Computed values

formula, space group, case, method, result
C14 Laves phase KAu2, -, (10-10)-oriented surface, r²SCAN, work function 2.6 eV
LiVO2(OH)2, P21, -, HSE, calculated Eg^dir 5.43 eV
Sc2BrF5, P4/mmm, -, DD-RSH-CAM with spin-orbit coupling, calculated Eg 7.8 eV
Pt3Al2Si4, P-3m1, (0001) surface, RPBE, DFT-RPBE adsorption energy E_ads of H 0.22 eV; RPBE adsorption energy of CO -0.01 eV; ΔE_H* − ΔE_CO* from RPBE 0.23 eV